Formula & Case & Theory & Remark & C_Q(¹¹⁵In) [MHz] \\
\hline
amorphous InGaZnO$_4$ cooled from the melt at 270 K/ps & In atom (bonded to 6 O at 2.09 to 2.38 Å), quenched, defect-free, sample ID 6 & HSE06 on r²SCAN geometries & such values missed their lab check, which had only other elements; a learned potential made the glass & 200 \\